Computed values

## rhodium monosilicide (RhSi) in Pnma, No. 62, (101)-oriented surface, Si-terminated, with Si and 2 Rh beneath
r2SCAN results
work function: 5.04 eV